Calculated properties

DFT-HSE06 predicts that an As DB [one Al, one Ga, one In back-bonded] near the Al2O3/As-terminated In0.5Ga0.5As(001) interface (depth 0.8 Å in In0.5Ga0.5As from interface 2, between its lower As-terminated (001) face and Al2O3) (remark: one site in one model; a metastable level; the carrier is trapped on other atoms nearby; this method failed its lab check on Si and SiC) has a defect transition level above the valence band of In0.5Ga0.5As for charge 0 → -1, without lattice relaxation after the transition of 0.94 eV, an ionic relaxation energy in charge state -1 after a vertical transition from charge state 0 of 0.66 eV and a 1D configuration coordinate offset ΔQ, charge states 0/-1 of 11.6 amu^½ Å.